Experiment gives TiO2 (P42/mnm) a shear modulus of 108.1 GPa (rutile), a Young's modulus of 290 GPa (rutile), a C11 of 270 GPa (rutile, single crystal), a C12 of 176.6 GPa (rutile) and a C13 of 150 GPa (rutile). r²SCAN predicts that rutile TiO2 [P42/mnm] has a GH of 118.8 GPa, a Young's modulus (Voigt–Reuss–Hill average) of 304.9 GPa, a C11 of 290.5 GPa, a C12 of 199.6 GPa and a C13 of 164.5 GPa.